Computed values

## MoOCl3 + N2H4 → MoO(NH2NH)Cl2 + HCl (gas-phase protonolysis)
ωB97X-D3(BJ) results
Mo-N distance (new bond, first product): 1.99 Å
Mayer bond order between the newly bonded Mo and N atoms in the first product: 1.47
Hirshfeld charge of Mo in the first product: 0.72 e
d(H–Cl) of the new bond in the second product: 1.28 Å
MBO(H–Cl) for the new bond in the second product: 0.99